Simulation summary

Compound  Symmetry  lab value  Functional  Remark  Result
Cs2CoSiO4  Cmc21  -  r2SCAN+U  -  maximum atomic magnetic moment μ_max 2.47 Bohr magnetons; Js 0.00 T; energy change from FM to the most stable non-FM ordering -2 meV per magnetic atom
CrP2O6  C2/c  -  r2SCAN+U  -  maximum atomic magnetic moment μ_max 3.16 Bohr magnetons; Js 0.00 T; energy change from FM to the most stable non-FM ordering -11 meV per magnetic atom
FeCo7 intermetallic  Fm-3m  -  r2SCAN  -  maximum atomic magnetic moment μ_max 2.93 Bohr magnetons; Js 2.07 T; magnitude of the spin polarization at the Fermi level 59 %; energy change from FM to the most stable non-FM ordering 184 meV per magnetic atom
SrMn3Al9 intermetallic  C2/m  -  r2SCAN  -  maximum atomic magnetic moment μ_max 2.98 Bohr magnetons; Js 0.00 T; magnitude of the spin polarization at the Fermi level 0.00 %; energy change from FM to the most stable non-FM ordering -5 meV per magnetic atom
titanium molybdenum silicide Ti3Mo2Si3  Amm2  -  r2SCAN  the magnetic order is undecided  maximum atomic magnetic moment μ_max 0.13 Bohr magnetons; Js 0.04 T; magnitude of the spin polarization at the Fermi level 3 %
titanium oxide Ti4O5  I4/m  -  r2SCAN+U  -  maximum atomic magnetic moment μ_max 0.88 Bohr magnetons; Js 0.00 T; energy change from FM to the most stable non-FM ordering -221 meV per magnetic atom
Fe3Ni2  P4/mmm  Fe0.6Ni0.4 (alloy, Fm-3m): ordered moment 2.44 μB (polycrystal, for Fe, 298 K, disordered, neutron scattering); Fe0.6Ni0.4 (alloy, L1_0, P4/mmm): saturation magnetisation 1.847 T (film)  r2SCAN+rVV10  -  maximum atomic magnetic moment μ_max 2.92 Bohr magnetons; Js 2.02 T; magnitude of the spin polarization at the Fermi level 58 %; energy change from FM to the most stable non-FM ordering 23 meV per magnetic atom
manganese titanium sulfide MnTi2S6  P-3m1  -  r2SCAN  the magnetic order is undecided  maximum atomic magnetic moment μ_max 3.06 Bohr magnetons; Js 0.20 T; energy change from FM to the most stable non-FM ordering 0.0 meV per magnetic atom
LaHg2 intermetallic  P6/mmm  -  r2SCAN+D4  -  maximum atomic magnetic moment μ_max 0.13 Bohr magnetons; Js 0.04 T; magnitude of the spin polarization at the Fermi level 25 %; energy change from FM to the most stable non-FM ordering 8 meV per magnetic atom
Sc5SiTe4  I4/m  -  r2SCAN+rVV10  the magnetic order is undecided  maximum atomic magnetic moment μ_max 0.10 Bohr magnetons; Js 0.03 T; magnitude of the spin polarization at the Fermi level 6 %; energy change from FM to the most stable non-FM ordering 3 meV per magnetic atom
Li2CoSiO4 (lithium cobalt orthosilicate)  Pna21  -  r2SCAN+U  -  maximum atomic magnetic moment μ_max 2.50 Bohr magnetons; Js 0.00 T; energy change from FM to the most stable non-FM ordering -5 meV per magnetic atom
YUB8  Cmmm  -  r2SCAN  -  maximum atomic magnetic moment μ_max 1.90 Bohr magnetons; Js 0.00 T; magnitude of the spin polarization at the Fermi level 0.00 %; energy change from FM to the most stable non-FM ordering -95 meV per magnetic atom
V3Si (trivanadium silicide)  P42/n  -  r2SCAN  -  maximum atomic magnetic moment μ_max 0.52 Bohr magnetons; Js 0.00 T; magnitude of the spin polarization at the Fermi level 0.00 %; energy change from FM to the most stable non-FM ordering -11 meV per magnetic atom
gadolinium bismuth iron oxide GdBi3Fe4O12  Pm  -  r2SCAN  the magnetic order is undecided  maximum atomic magnetic moment μ_max 6.86 Bohr magnetons; Js 0.34 T; energy change from FM to the most stable non-FM ordering -215 meV per magnetic atom
V2NiTe2O10  P-1  -  r2SCAN+U  -  maximum atomic magnetic moment μ_max 1.69 Bohr magnetons; Js 0.00 T; energy change from FM to the most stable non-FM ordering -3 meV per magnetic atom
K2MnSe2  Ibam  -  r2SCAN  -  maximum atomic magnetic moment μ_max 4.18 Bohr magnetons; Js 0.00 T; energy change from FM to the most stable non-FM ordering -159 meV per magnetic atom
CoPt3 intermetallic  Pm-3m  ordered moment 1.64 μB (Cu3Au type, for Co, atomically ordered), saturation magnetisation 0.377 T  r2SCAN  -  maximum atomic magnetic moment μ_max 2.30 Bohr magnetons; Js 0.62 T; magnitude of the spin polarization at the Fermi level 8 %; energy change from FM to the most stable non-FM ordering 50 meV per magnetic atom
lanthanum zinc silicide La3ZnSi2  Cmcm  -  r2SCAN+rVV10  -  maximum atomic magnetic moment μ_max 0.10 Bohr magnetons; Js 0.00 T; magnitude of the spin polarization at the Fermi level 0.00 %; energy change from FM to the most stable non-FM ordering -7 meV per magnetic atom
CrPdSbO6  P42nm  -  r2SCAN+U  -  maximum atomic magnetic moment μ_max 2.38 Bohr magnetons; Js 0.00 T; energy change from FM to the most stable non-FM ordering -5 meV per magnetic atom
dysprosium vanadium oxide Dy2VO5  P21/c  -  r2SCAN+U  4f moments left out  maximum atomic magnetic moment μ_max 0.71 Bohr magnetons; Js 0.00 T; energy change from FM to the most stable non-FM ordering -2 meV per magnetic atom
rubidium vanadium oxide Rb2V3O8  P4bm  -  r2SCAN+U  the magnetic order is undecided  maximum atomic magnetic moment μ_max 0.66 Bohr magnetons; Js 0.05 T; energy change from FM to the most stable non-FM ordering 0.0 meV per magnetic atom
silver chromium oxide Ag2CrO2  P-3m1  -  r2SCAN  -  maximum atomic magnetic moment μ_max 2.30 Bohr magnetons; Js 0.49 T; magnitude of the spin polarization at the Fermi level 84 %; energy change from FM to the most stable non-FM ordering 5 meV per magnetic atom
Nb6FeAl intermetallic  Pm-3  -  r2SCAN  -  maximum atomic magnetic moment μ_max 2.44 Bohr magnetons; Js 0.00 T; magnitude of the spin polarization at the Fermi level 0.00 %; energy change from FM to the most stable non-FM ordering -72 meV per magnetic atom
gadolinium vanadium oxide GdV2O4  I41/amd  -  HSE06  -  maximum atomic magnetic moment μ_max 6.84 Bohr magnetons; Js 0.00 T